{"formula": "Al4NP3", "sg": "Amm2, No. 38", "case": "-0.75% biaxial strain in the (001) plane", "xc": "PBEsol", "strain-induced change in total energy [meV/atom]": 0.814, "average of the two in-plane principal stresses (tension taken as positive) [GPa]": -1.013}
{"formula": "Ag2CdS4Si", "sg": "Pmn21, No. 31", "case": "+2.4% biaxial strain in the (010) plane", "xc": "MACE-MPA-0+D3(BJ) (machine-learned potential)", "strain-induced change in total energy [meV/atom]": 4.853, "average of the two in-plane principal stresses (tension taken as positive) [GPa]": 1.561}
{"formula": "zinc tungstate", "sg": "P2/c, No. 13", "case": "-2.4% uniaxial strain along [001]", "xc": "r2SCAN", "strain-induced change in total energy [meV/atom]": 4.263, "axial stress under uniaxial loading (tensile positive) [GPa]": -5.150}
{"formula": "LaO4Sr", "sg": "Cm, No. 8", "case": "+2.25% biaxial strain in the (100) plane", "xc": "SOGGA", "strain-induced change in total energy [meV/atom]": 3.821, "average of the two in-plane principal stresses (tension taken as positive) [GPa]": 1.807}
{"formula": "ordered MgS0.25Se0.75", "sg": "Pm-3m, No. 221", "case": "+1.6% uniaxial strain along [110]", "xc": "r2SCAN", "strain-induced change in total energy [meV/atom]": 1.804, "axial stress under uniaxial loading (tensile positive) [GPa]": 1.848}
{"formula": "CdLa3O", "sg": "Pm-3m, No. 221", "case": "+1% uniaxial strain along [110]", "xc": "r2SCAN", "strain-induced change in total energy [meV/atom]": 0.759, "axial stress under uniaxial loading (tensile positive) [GPa]": 0.923}
{"formula": "chalcopyrite Ga0.5Al0.5P", "case": "+1.5% biaxial strain in the (001) plane", "xc": "MACE-MPA-0 (machine-learned potential)", "strain-induced change in total energy [meV/atom]": 3.316, "average of the two in-plane principal stresses (tension taken as positive) [GPa]": 1.686}
{"formula": "Ga5AlN6", "sg": "Cmmm", "case": "+2% biaxial strain in the (001) plane", "xc": "GFN1-xTB (tight binding)", "strain-induced change in total energy [meV/atom]": 6.132, "average of the two in-plane principal stresses (tension taken as positive) [GPa]": 4.152}
{"formula": "Mg2N2Ni", "sg": "C2/m, No. 12", "case": "-1.5% biaxial strain in the (001) plane", "xc": "vdW-DF-cx", "remark": "doubtful: it relaxed to a cell whose proportions differ from the given one's by over 8%", "strain-induced change in total energy [meV/atom]": 4.592, "average of the two in-plane principal stresses (tension taken as positive) [GPa]": -3.921}
{"formula": "ordered In0.5Ga0.5P0.5As0.5", "sg": "Pmm2, No. 25", "case": "-3.6% uniaxial strain along [001], other dimensions held", "xc": "PBEsol", "strain-induced change in total energy [meV/atom]": 10.89, "axial stress under uniaxial loading (tensile positive) [GPa]": -3.842}
{"formula": "tetragonal YOF", "sg": "P4/nmm", "case": "+4.5% shear strain between [110] and [001]", "xc": "PET-OMat-S (machine-learned potential)", "strain-induced change in total energy [meV/atom]": 2.427, "τ_shear [GPa]": 1.267}
{"formula": "CsF6KZr", "sg": "P312, No. 149", "case": "-1.5% biaxial strain in the (10-10) plane", "xc": "PBEsol", "strain-induced change in total energy [meV/atom]": 0.669, "average of the two in-plane principal stresses (tension taken as positive) [GPa]": -0.312}
{"formula": "cadmium selenide", "sg": "P42/mnm, No. 136", "case": "+1.2% shear strain between [110] and [001]", "xc": "bond-order (force field)", "strain-induced change in total energy [meV/atom]": 0.202, "τ_shear [GPa]": 0.184}
{"formula": "Ga2AsSb", "sg": "P3m1", "case": "-1.2% uniaxial strain along [11-20]", "xc": "LDA", "strain-induced change in total energy [meV/atom]": 1.008, "axial stress under uniaxial loading (tensile positive) [GPa]": -1.153}
{"formula": "disilicon dinitride oxide", "sg": "Cmc21, No. 36", "case": "+2.25% shear strain between [001] and [100]", "xc": "r2SCAN", "strain-induced change in total energy [meV/atom]": 1.196, "τ_shear [GPa]": 1.437}
{"formula": "CSi7", "sg": "Pmm2, No. 25", "case": "+2.4% uniaxial strain along [010]", "xc": "PBEsol", "strain-induced change in total energy [meV/atom]": 5.017, "axial stress under uniaxial loading (tensile positive) [GPa]": 3.854}
{"formula": "AgCd2GaTe4", "sg": "I-42m, No. 121", "case": "-0.5% biaxial strain in the (001) plane", "xc": "MS1", "strain-induced change in total energy [meV/atom]": 0.363, "average of the two in-plane principal stresses (tension taken as positive) [GPa]": -0.254}
{"formula": "Sc5Co4Ni", "sg": "P4/mmm", "case": "+0.8% uniaxial strain along [100]", "xc": "SevenNet-l3i5 (machine-learned potential)", "strain-induced change in total energy [meV/atom]": 0.333, "axial stress under uniaxial loading (tensile positive) [GPa]": 0.860}
{"formula": "aluminum nitride", "sg": "P42/mnm, No. 136", "case": "-1.5% uniaxial strain along [110]", "xc": "MEAM (force field)", "remark": "doubtful: it relaxed to a cell whose proportions differ from the given one's by over 8%", "strain-induced change in total energy [meV/atom]": 1.269, "axial stress under uniaxial loading (tensile positive) [GPa]": -2.502}
{"formula": "YScO4", "sg": "Cm", "case": "-1% biaxial strain in the (010) plane", "xc": "MACE-MPA-0 (machine-learned potential)", "strain-induced change in total energy [meV/atom]": 1.462, "average of the two in-plane principal stresses (tension taken as positive) [GPa]": -1.917}
{"formula": "GeSi2Sn3", "sg": "Imm2, No. 44", "case": "-0.5% biaxial strain in the (001) plane", "xc": "PET-OMat-S+D3(BJ) (machine-learned potential)", "strain-induced change in total energy [meV/atom]": 0.354, "average of the two in-plane principal stresses (tension taken as positive) [GPa]": -0.435}
{"formula": "Hg2Cd3S4Se", "sg": "R3m", "case": "+3% biaxial strain in the (0001) plane", "xc": "r2SCAN", "strain-induced change in total energy [meV/atom]": 13.02, "average of the two in-plane principal stresses (tension taken as positive) [GPa]": 2.602}
{"formula": "scandium(III) selenide", "sg": "Immm, No. 71", "case": "+1% uniaxial strain along [010]", "xc": "r2SCAN", "strain-induced change in total energy [meV/atom]": 0.975, "axial stress under uniaxial loading (tensile positive) [GPa]": 1.324}
{"formula": "Cl5Cs4Tl", "sg": "I4, No. 79", "case": "+1.2% uniaxial strain along [100]", "xc": "SevenNet-l3i5+D3(BJ) (machine-learned potential)", "strain-induced change in total energy [meV/atom]": 0.274, "axial stress under uniaxial loading (tensile positive) [GPa]": 0.187}